First-principles data

ZnBeAlPN4(010) surface in Pc; r2SCAN; ionization potential: 5.54 eV
Ba2Nd2Fe4O11(110) surface in Cmmm; r2SCAN+U (remark: 4f levels left out); ionization potential: 3.96 eV
Ba4V2O8Te(001) surface in C2/m; r2SCAN; ionization potential: 5.99 eV
MnSiN2 in Pna21, (100) surface; r2SCAN; ionization potential: 4.25 eV